DFT results

Calculations on the surface reaction SiH$_{2}$Cl$_{2}$_ad → SiHCl$_{2}$_ad + H_ad on Si-terminated Mo$_{3}$Si(110) in the presence of 8.9 coadsorbed Cl per nm² (periodic surface cell of 1.35 square nanometres) with RPBE//rev-vdW-DF2 (remark: the barrier may be too low, as DFT didn't follow the whole path; it binds differently on the clean surface) yield a change in transition-state energy from the clean surface, with both energies relative to the gas of 3.77 eV.

Calculations on the reaction CH3OH* → CH3* + OH* on Rh(111) precovered with 1.3 hfac per nm² (1.57 nm² cell, hfac: hexafluoroacetylacetonate) with optB88-vdW//rev-vdW-DF2 (remark: the same calculation in rev-vdW-DF2 missed its lab check on clean surfaces' barriers; the barrier may be too high, as the path starts above the reactants' lowest state; the clean surface's cell may differ in width) yield a change in transition-state energy from the clean surface, with both energies relative to the gas of -0.20 eV.

With r2SCAN+rVV10//rev-vdW-DF2, we obtain for the reaction SiH3Cl* → SiH3* + Cl* on Si-terminated MnP-type RhSi(011) (axes b < a < c) precovered with 10.1 F per nm² (1.58 nm² cell) (remark: the same calculation in rev-vdW-DF2 missed its lab check on clean surfaces' barriers; the layer has a lower arrangement that the search missed; the barrier may be too high, as the path starts above the reactants' lowest state; the surface itself rearranges; counts from the reactant's rearranged layer; the top may be too high, as its layer is in a higher form than the reactant's; may include a further rebuilding of the surface; a lower path, on which other bonds change too, may exist; DFT didn't follow the whole path; it binds differently on the clean surface; the clean surface's value is doubtful) a change in transition-state energy from the clean surface, with both energies relative to the gas of 3.50 eV.

Calculations on the elementary step Al(CH$_{3}$)$_{2}$Cl* → Al(CH$_{3}$)$_{2}$* + Cl* on Al$_{3}$Ti(110) (Al termination) with N(CH$_{3}$)$_{2}$ pre-adsorbed at 3.6 per nm² (periodic surface cell of 1.4 square nanometres) with optB88-vdW//rev-vdW-DF2 (remark: the same calculation in rev-vdW-DF2 missed its lab check on clean surfaces' barriers; the layer rearranges into a higher form than its reference, and a lower one may exist; it binds differently on the clean surface; the clean surface's value is doubtful) yield a change in transition-state energy from the clean surface, with both energies relative to the gas of 0.71 eV.

Calculations on the reaction Cu(Me-amd)* → Cu* + Me-amd* on Al-terminated θ-CuAl2(001) precovered with 16.4 H per nm² (1.46 nm² cell, Me-amd: N,N'-dimethylacetamidinate) with optB88-vdW//rev-vdW-DF2 (remark: the same calculation in rev-vdW-DF2 missed its lab check on clean surfaces' barriers; the saddle has no imaginary mode on a rigid slab; the surface itself rearranges; the layer rearranges into a higher form than its reference, and a lower one may exist; the search may have missed a lower arrangement of the layer; may include a further rebuilding of the surface; the clean surface was searched harder than the layer) yield a change in transition-state energy from the clean surface, with both energies relative to the gas of 0.19 eV.

Calculations on the reaction N2H4* → 2 NH2* on Ru(0001) precovered with 1.3 cod per nm² (1.59 nm² cell, cod: 1,5-cyclooctadiene) with RPBE//rev-vdW-DF2 (remark: the clean surface's cell may differ in width) yield a change in transition-state energy from the clean surface, with both energies relative to the gas of 0.35 eV.

Calculations on the reaction Si2H6* → 2 SiH3* on Ni/Si-terminated NiSi(111) precovered with 0.6 iPr-dad per nm² (1.54 nm² cell, iPr-dad: 1,4-diisopropyl-1,4-diazabutadiene) with optB88-vdW//rev-vdW-DF2 (remark: the same calculation in rev-vdW-DF2 missed its lab check on clean surfaces' barriers; the clean surface's value is doubtful; the clean surface's cell may differ in width) yield a change in transition-state energy from the clean surface, with both energies relative to the gas of -0.14 eV.

With optB88-vdW//rev-vdW-DF2, we obtain for the reaction MoBr4* + Al* → MoBr3* + AlBr* on Mo(110) precovered with 14.3 Al per nm² (1.12 nm² cell) (remark: the same calculation in rev-vdW-DF2 missed its lab check on clean surfaces' barriers; the clean surface was searched harder than the layer) a change in transition-state energy from the clean surface, with both energies relative to the gas of 3.01 eV.